Simulation summary

At the r2SCAN level, the (010) facet of PdNiSn4 intermetallic (P2_1/c, #14) (7.0 Å slab) (remark: doubtful: the cells may differ in a second way, such as a distortion that only some of them made, so their differences needn't come from the stated change) shows a density of electronic states g(E) within roughly 0.2 eV on either side of the Fermi level of 0.279 states/eV per atom.